Q: What does DLPNO-CCSD(T)/CBS//B3LYP-D4 plus ωB97M-V/SMD solvation give for Ga-P bond breaking by HF(aq) in GaP modeled as a Ga(OH)2(H2O)-PH2 cluster (no further explicit waters, etchant at 1 mol/L, a path on which the metal first binds the new group) (remark: this method missed its lab check; in ωB97M-V/SMD it lies below a neighboring minimum, so is no barrier from that side; includes the metal's uptake of water; the metal may hold too few waters)?
A: The TS3 free energy vs. free reactants (Ga-P bond rupture, 25 °C) is -26.9 kJ mol⁻¹.

Task: estimate the LC-ωPBE-D3(BJ)/SMD//B3LYP-D4 result for the aqueous cleavage of the Si-N bond of SiF2-NH in the ring SiF2NH(SiH2NH)3 (a cluster model of silicon nitride) by F⁻ (3 further explicit waters, etchant at 1 mol/L, associative path) (remark: this method missed its lab check).
Answer: relative Gibbs energy of the third transition state (Si-F bond formation, 25 °C, separated reactants = 0) 57.8 kJ mol⁻¹, Gibbs free energy change from the separated reactants to the fourth intermediate (an adduct) at 25 °C 9.0 kJ mol⁻¹, ΔG(TS4) vs. separated reactants (Si–N cleavage, 25 °C) 31.5 kJ mol⁻¹ and free energy of the product complex with respect to the isolated reactants at 25 °C -23.3 kJ mol⁻¹

Task: estimate the ωB97M-V/SMD//B3LYP-D4 result for In-Sb bond breaking by HBr(aq) in InSb modeled as an InCl2(H2O)-SbH2 cluster (3 further explicit waters, etchant at 1 mol/L, its parts already together, a path on which the metal first binds the new group) (remark: this method missed its lab check; includes the metal's uptake of water; the metal may hold too few waters).
Answer: TS3 free energy vs. free reactants (In-Sb bond rupture, 25 °C) 16.9 kJ mol⁻¹

Task: estimate the r2SCAN-D4/SMD//B3LYP-D4 result for HF2⁻ attack, with NH4⁺, on the Si-Si bond of Si(OH)F-Si in water, at an edge site of a ten-atom Si cluster capped with H that models a Si(100) surface (3 further explicit waters, etchant at 1 mol/L, its parts already together, associative path) (remark: this method missed its lab check; in ωB97M-V/SMD it lies below a neighboring minimum, so is no barrier from that side).
Answer: ΔG(separated reactants → TS3) at 25 °C with 2 H transfers in TS3 19.0 kJ mol⁻¹

Q: What does r2SCAN-D4/SMD//B3LYP-D4 give for HF2⁻-mediated Sn–O bond scission in the SnO model cluster Sn(OH)-OSnOH in water (3 further explicit waters, etchant at 1 mol/L, a path on which the metal first binds the new group) (remark: this method missed its lab check; no saddle was found, so a constrained structure stands in for it; includes the metal's uptake of water; the metal may hold too few waters; forms with a further bridge, which can be much lower, were left out)?
A: The TS3 free energy vs. free reactants (Sn-O bond rupture, 25 °C) is -95.5 kJ mol⁻¹.

Q: What does ωB97M-V/SMD//B3LYP-D4 give for the aqueous cleavage of the Ga-As bond of Ga(OH)2(H2O)-AsH2 (a cluster model of GaAs) by HF (2 further explicit waters, etchant at 1 mol/L, a path on which the metal first binds the new group) (remark: this method missed its lab check; in ωB97M-V/SMD it lies below a neighboring minimum, so is no barrier from that side; includes the metal's uptake of water; the metal may hold too few waters)?
A: The TS3 free energy vs. free reactants (Ga-As bond rupture, 25 °C) is -6.2 kJ mol⁻¹.